- FeZrTe2 (No. 53): r²SCAN+rVV10 Fe-site Vzz -6.17 ×10²¹ V/m², asymmetry parameter of the electric field gradient at Fe 0.20, Zr-site Vzz 7.08 ×10²¹ V/m², asymmetry parameter of the electric field gradient at Zr 0.77, absolute value of the nuclear quadrupole coupling constant of zirconium 30.1 MHz, highest NQR transition frequency for Zr 8.28 MHz